Calculated properties

YNb3O6 (space group P6322) by r2SCAN → energy relative to competing phases 22 meV per atom
In2PdIr (space group Fm-3m) by r²SCAN+rVV10 → energy relative to competing phases 45 meV per atom, density of states at the Fermi level 0.47 per eV per atom
Mg2W3O8 (space group P63mc) by r2SCAN (remark: with spin-orbit coupling) → energy relative to competing phases 31 meV per atom
Si3Te5Se (space group P2_1/c) by r2SCAN → energy relative to competing phases 12 meV per atom